Crystal, Case, Functional, Remark, Result
clean (10-10) facet of AlN, "ordered monolayer of the carboxylic acid C13H10O2 (R-COOH → RCOO* + H*, R = biphenyl-4-yl, H* on a surface anion)", rev-vdW-DF2, "not checked against measurements; a small difference, which magnifies errors", ΔE_rxn per additional molecule for a coverage change from 2.59 to 3.24 nm⁻² (exothermic if negative) -5.7 eV; ΔE_rxn per additional molecule for a coverage change from 3.24 to 4.32 nm⁻² (exothermic if negative) -3.1 eV
H-passivated Si(110) surface with one H per top-layer Si, "ordered monolayer of the alkene C10H20 (Si-H* + R-CH=CH2 → Si-CH2CH2R*, R = octyl)", r²SCAN+rVV10 on rev-vdW-DF2 geometries, "not checked against measurements; a small difference, which magnifies errors", ΔE_rxn per additional molecule for a coverage change from 3.19 to 4.79 nm⁻² (exothermic if negative) -2.0 eV
bare hexagonal La2O3(0001), "ordered monolayer of the phosphonic acid C12H27O3P (R-PO(OH)2 → RPO3H* + H*, R = dodecyl, H* on a surface anion)", BEEF-vdW on rev-vdW-DF2 geometries, "not checked against measurements; a small difference, which magnifies errors; at one density or more, protons moved, so the layer isn't quite the equation's product; at one density or more, includes a rearrangement of the surface", ΔE_rxn per additional molecule for a coverage change from 2.99 to 3.74 nm⁻² (exothermic if negative) -3.0 eV; ΔE_rxn per additional molecule for a coverage change from 3.74 to 4.99 nm⁻² (exothermic if negative) 2.0 eV
clean (100) facet of MgO, "ordered monolayer of the phosphonic acid C6H7O3P (R-PO(OH)2 → RPO3H* + H*, R = phenyl, H* on a surface anion)", BEEF-vdW on rev-vdW-DF2 geometries, "not checked against measurements; a small difference, which magnifies errors; at one density or more, protons moved, so the layer isn't quite the equation's product; at one density or more, the molecules pull a cation off the surface, and may etch it", ΔE_rxn per additional molecule for a coverage change from 3.25 to 3.79 nm⁻² (exothermic if negative) -4.2 eV; ΔE_rxn per additional molecule for a coverage change from 3.79 to 4.55 nm⁻² (exothermic if negative) -1.7 eV
clean (110) facet of RuAl, "ordered monolayer of the carboxylic acid C7HF5O2 (R-COOH → RCOO* + ½ H2, R = pentafluorophenyl)", rev-vdW-DF2, "not checked against measurements; r2SCAN+rVV10's magnetism here may be an artefact; a small difference, which magnifies errors", ΔE_rxn per additional molecule for a coverage change from 2.66 to 3.19 nm⁻² (exothermic if negative) -2.3 eV; ΔE_rxn per additional molecule for a coverage change from 3.19 to 3.99 nm⁻² (exothermic if negative) -2.0 eV
bare (001) face of tetragonal W2N adopting the β-Mo2N structure, "ordered monolayer of the amine C18H39N (R-NH2 → RNH2*, R = octadecyl)", BEEF-vdW on rev-vdW-DF2 geometries, "not checked against measurements; the uncoated surface has a lower, rebuilt form; a small difference, which magnifies errors", ΔE_rxn per additional molecule for a coverage change from 3.64 to 5.46 nm⁻² (exothermic if negative) -1.4 eV
unmodified rhodium (111), "ordered monolayer of the thiol C12H10S (R-SH → RS* + ½ H2, R = biphenyl-4-yl)", optB88-vdW on rev-vdW-DF2 geometries, "not checked against measurements; a small difference, which magnifies errors", ΔE_rxn per additional molecule for a coverage change from 3.22 to 4.02 nm⁻² (exothermic if negative) -2.5 eV; ΔE_rxn per additional molecule for a coverage change from 4.02 to 4.60 nm⁻² (exothermic if negative) -1.0 eV
"hydroxylated rutile SnO2(110), with 4.7 terminal OH and 4.7 bridging OH per nm²", "ordered monolayer of the silanetriol C18H40O3Si (O-H* + R-Si(OH)3 → O-Si(OH)2R* + H2O, R = octadecyl)", BEEF-vdW on rev-vdW-DF2 geometries, "not checked against measurements; sensitive to the slab's thickness; the silanes aren't cross-linked; a small difference, which magnifies errors", ΔE_rxn per additional molecule for a coverage change from 3.11 to 4.66 nm⁻² (exothermic if negative) -0.4 eV
clean wurtzite ZnO(10-10), "ordered monolayer of the carboxylic acid C9H18O2 (R-COOH → RCOO* + H*, R = octyl, H* on a surface anion)", BEEF-vdW on rev-vdW-DF2 geometries, "not checked against measurements; a small difference, which magnifies errors", ΔE_rxn per additional molecule for a coverage change from 2.98 to 3.98 nm⁻² (exothermic if negative) -1.7 eV; ΔE_rxn per additional molecule for a coverage change from 3.98 to 4.47 nm⁻² (exothermic if negative) -1.5 eV
clean (0001) facet of α-phase Al2O3, "ordered monolayer of the carboxylic acid C13H26O2 (R-COOH → RCOO* + H*, R = dodecyl, H* on a surface anion)", optB88-vdW on rev-vdW-DF2 geometries, "not checked against measurements; a small difference, which magnifies errors", ΔE_rxn per additional molecule for a coverage change from 2.56 to 3.41 nm⁻² (exothermic if negative) -4.0 eV
bare Pt(111), "ordered monolayer of the carboxylic acid C12H24O2 (R-COOH → RCOO* + ½ H2, R = undecyl)", optB88-vdW on rev-vdW-DF2 geometries, "not checked against measurements; a small difference, which magnifies errors", ΔE_rxn per additional molecule for a coverage change from 3.75 to 4.28 nm⁻² (exothermic if negative) -1.4 eV; ΔE_rxn per additional molecule for a coverage change from 4.28 to 5.00 nm⁻² (exothermic if negative) -1.6 eV
bare ZrN(100), "ordered monolayer of the phosphonic acid C18H39O3P (R-PO(OH)2 → RPO3H* + ½ H2, R = octadecyl)", r²SCAN+rVV10 on rev-vdW-DF2 geometries, "not checked against measurements; a small difference, which magnifies errors", ΔE_rxn per additional molecule for a coverage change from 3.18 to 3.82 nm⁻² (exothermic if negative) -6.6 eV; ΔE_rxn per additional molecule for a coverage change from 3.82 to 4.77 nm⁻² (exothermic if negative) -5.1 eV
"bare CoSi2(111), ending in a Si-Co-Si trilayer", "ordered monolayer of the amine C8H19N (R-NH2 → RNH2*, R = octyl)", r²SCAN+rVV10 on rev-vdW-DF2 geometries, "not checked against measurements; a small difference, which magnifies errors; at one density or more, not every molecule is bonded to the surface", ΔE_rxn per additional molecule for a coverage change from 3.28 to 4.10 nm⁻² (exothermic if negative) -0.9 eV; ΔE_rxn per additional molecule for a coverage change from 4.10 to 5.47 nm⁻² (exothermic if negative) 0.0 eV
bare Ni(111), "ordered monolayer of the carboxylic acid C7HF5O2 (R-COOH → RCOO* + ½ H2, R = pentafluorophenyl)", optB88-vdW on rev-vdW-DF2 geometries, "not checked against measurements; a small difference, which magnifies errors", ΔE_rxn per additional molecule for a coverage change from 2.75 to 3.21 nm⁻² (exothermic if negative) -2.7 eV; ΔE_rxn per additional molecule for a coverage change from 3.21 to 3.85 nm⁻² (exothermic if negative) -2.1 eV
unmodified copper (111), "ordered monolayer of the carboxylic acid C8H8O2 (R-COOH → RCOO* + ½ H2, R = benzyl)", rev-vdW-DF2, "not checked against measurements; a small difference, which magnifies errors", ΔE_rxn per additional molecule for a coverage change from 3.64 to 4.55 nm⁻² (exothermic if negative) -1.2 eV; ΔE_rxn per additional molecule for a coverage change from 4.55 to 5.21 nm⁻² (exothermic if negative) 1.8 eV
unmodified molybdenum (110), "ordered monolayer of the carboxylic acid C13H10O2 (R-COOH → RCOO* + ½ H2, R = biphenyl-4-yl)", r²SCAN+rVV10 on rev-vdW-DF2 geometries, "not checked against measurements; a small difference, which magnifies errors; at one density or more, a carboxylate has bent over, and binds through its carbon too", ΔE_rxn per additional molecule for a coverage change from 3.58 to 4.09 nm⁻² (exothermic if negative) -2.1 eV
(001) face of bare monoclinic ZrO2, "ordered monolayer of the phosphonic acid C8H19O3P (R-PO(OH)2 → RPO3H* + H*, R = octyl, H* on a surface anion)", BEEF-vdW on rev-vdW-DF2 geometries, "not checked against measurements; the surface may rebuild to a lower form; a small difference, which magnifies errors; at one density or more, protons moved, so the layer isn't quite the equation's product; at one density or more, includes a rearrangement of the surface", ΔE_rxn per additional molecule for a coverage change from 2.48 to 3.73 nm⁻² (exothermic if negative) -2.3 eV
unmodified aluminum (111), "ordered monolayer of the phosphonic acid C6H7O3P (R-PO(OH)2 → RPO3H* + ½ H2, R = phenyl)", BEEF-vdW on rev-vdW-DF2 geometries, "not checked against measurements; a thicker slab binds a little more weakly; a small difference, which magnifies errors", ΔE_rxn per additional molecule for a coverage change from 3.63 to 4.15 nm⁻² (exothermic if negative) -1.5 eV; ΔE_rxn per additional molecule for a coverage change from 4.15 to 4.84 nm⁻² (exothermic if negative) -1.3 eV
bare rutile GeO2(110), "ordered monolayer of the alcohol C4H10O (R-OH → RO* + H*, R = butyl, H* on a surface anion)", optB88-vdW on rev-vdW-DF2 geometries, "not checked against measurements; sensitive to the slab's thickness; a small difference, which magnifies errors; at one density or more, protons moved, so the layer isn't quite the equation's product", ΔE_rxn per additional molecule for a coverage change from 2.80 to 3.74 nm⁻² (exothermic if negative) -1.6 eV; ΔE_rxn per additional molecule for a coverage change from 3.74 to 4.20 nm⁻² (exothermic if negative) -0.7 eV